| Crystal | Symmetry | Case | Method | Remark | Result | measured |
|---|---|---|---|---|---|---|
| YZrIn | I4mm | - | r2SCAN+SOC | - | density of states within about 0.2 eV of the Fermi level 0.714 states/eV per atom; mean Fermi velocity 3.782 10⁵ m/s | - |
| InGaAl₂N₄ | C2/m | - | r2SCAN | - | shortest distance from Ga to its first shell of neighbours 2.150 Å; longest distance from Ga to its first shell of neighbours 2.164 Å | - |
| Sc4ZrC4 | I4/m | - | LAK | doubtful: it includes the strain energy of another functional's geometry | energy of formation -0.49 eV/atom | - |
| Y₂ZrN₃ | P3̄m1 | - | PET-OMAD-S (machine-learned potential) | - | bulk modulus 201 GPa | - |
| FrPdO₂ | Cmcm | - | TASK | - | density of states within about 0.2 eV of the Fermi level 0.694 states/eV per atom | - |
| Cu₃AlNi₂O₆ | C2/m | - | PET-OMat-S (machine-learned potential) | - | shear modulus (Hill average) 54.37 GPa; Young's modulus (Hill average) 144.4 GPa; highest zone-centre vibration of the computed cell 699.2 cm⁻¹; energy of mixing from CuNiO2 and CuAlO2 in the R-3m structure -13.44 meV/atom; Poisson's ratio (Hill average) 0.328; longitudinal speed of sound in a polycrystal 6.204 km/s | - |
| Ti₃S₅Se | Cm | - | TASK | - | calculated smallest direct gap 0.384 eV | - |
| PdAuCu | I4mm | on the lattice of PdAuAg | r2SCAN | - | resistivity times mean free path, ρλ (in the basal plane) 8.635 10⁻¹⁶ Ω m²; resistivity times mean free path, ρλ (along c) 11.41 10⁻¹⁶ Ω m² | - |
| Ru₂NiGa | P4/mmm | - | r2SCAN | - | energy of formation -0.06 eV/atom | - |
| Cd4Zn2Se5Te | P3m1 | - | PBEsol | without LO-TO splitting | top optical phonon 216 cm-1 | - |
| Ag₂TeI₆ | R3̄ | - | rVV10 | doubtful | mean electron mass 0.80 m_e | - |
| Hg2Te2Se3S | Cm | +1.5% biaxial strain in the (001) plane, other dimensions held | PET-OMat-S+D3(BJ) (machine-learned potential) | - | lowest optical phonon at the zone centre (negative if imaginary) 22.02 cm⁻¹ | - |
| KMg4Sb3 | R-3m | - | PET-MAD-S 1.6 (machine-learned potential) | - | volume 30.2 Å³/atom | - |
| HfPtS₃Se | Cm | - | optB86b-vdW | doubtful: the gap is so narrow that the bands may be inverted | mean electron mass 0.45 m_e | - |
| Hf2ZrGa3Al6 | Fmmm | at 6 GPa | r2SCAN | - | lattice constant a 5.422 Å; lattice constant b 8.890 Å; lattice constant c 16.28 Å; density 6.933 g/cm³; mean distance to the nearest neighbour 2.708 Å; shortest distance from Al to its first shell of neighbours 2.708 Å | - |
| SiGe | P6̄m2 | - | PBEsol | - | calculated band gap 0.25 eV | Si0.5Ge0.5 (alloy, amorphous): optical gap = 1.45 eV (film, hydrogenated a-Si,Ge:H, about 50 at.% Ge, glow discharge, Tauc plot) |
| BeAg₂SiS₄ | I4̄2m | - | LDA | - | energy of formation -0.59 eV/atom | - |
| Hf₂RuRh | P4/mmm | - | RPA@r2SCAN | doubtful: it includes the strain energy of another functional's geometry | energy of formation -0.82 eV/atom | - |
| Na2LiSe3 | Cm | - | r2SCAN+D3(BJ)-ATM | - | mean electron mass 0.54 m_e | - |
| Al₃W₂Mo | P2/m | - | r2SCAN | without LO-TO splitting | top optical phonon 373 cm-1 | - |
| Hf₃SnC | Pm3̄m | - | PBEsol | - | density of states within about 0.2 eV of the Fermi level 0.728 states/eV per atom; shear modulus (Hill average) 27.41 GPa; Young's modulus (Hill average) 77.60 GPa; elastic constant C11 200.9 GPa; elastic constant C12 128.6 GPa; elastic constant C44 22.75 GPa | - |
| XA-type Ti₂CoAl | - | - | EAM (force field) | - | volume 16.1 Å³/atom | - |
| ScZrV2Bi2 | I4mm | on the lattice of ScZrV2Sb2 | HSE12s | - | calculated band gap 0.00 eV | - |
| wurtzite ZnSe | P63mc | at 2 GPa | PBEsol | - | lattice constant a 3.941 Å; lattice constant c 6.482 Å; density 5.500 g/cm³; mean distance to the nearest neighbour 2.418 Å; shortest distance from Zn to its first shell of neighbours 2.418 Å; longest distance from Zn to its first shell of neighbours 2.422 Å | ZnSe (wurtzite, P63mc) at ambient pressure: a = 3.98, c = 6.53 Å, density = 5.266 g/cm³ |
| Ag₂ZnCl₄ | I4̄ | - | PBEsol | - | elastic constant C33 12.42 GPa; elastic constant C44 4.11 GPa; Poisson's ratio (Hill average) 0.351; longitudinal speed of sound in a polycrystal 2.127 km/s; transverse speed of sound in a polycrystal 1.018 km/s; elastic Debye temperature 116.8 K | - |
| Si₇Sn | I4̄2m | - | r2SCAN0 | - | calculated smallest direct gap 1.890 eV | - |
| InGa₃AlSb₅ | R3m | (0001) in-plane biaxial strain of +2%, no out-of-plane cell relaxation | GAM | - | calculated band gap 0.00 eV | - |
| NaCdP | P4/nmm | - | PBEsol | doubtful: the gap is so narrow that the bands may be inverted | mean electron mass 0.04 m_e | - |
| Be₂Zn₃S₃Te₂ | R3m | - | r2SCAN | - | volume 20.8 Å³/atom | - |
| Ta₃In | P4/mmm | biaxially strained by -2.4% in the (100) plane | HISS+SOC | - | calculated band gap 0.00 eV | - |
| PdAgN₂ | R3̄m | - | HSE06 | - | elastic constant C44 25.55 GPa | - |
| In₄Al₄P₃As₅ | Cm | - | MACE-MPA-0 (machine-learned potential) | - | elastic Debye temperature 300.6 K | - |